We ran DFT-PBEsol on NaMgCuF6 (P312) and found that its bulk modulus is 42 GPa.
When tetragonal CaIrSn3 (No. 107) is calculated with DFT-PBEsol, the bulk modulus is 78 GPa.
We ran DFT (LDA) on trigonal KPS2 (No. 164) and found that its bulk modulus is 58 GPa.
We ran DFT-PBEsol on AgBS2 (I-42d) and found that its bulk modulus is 105 GPa.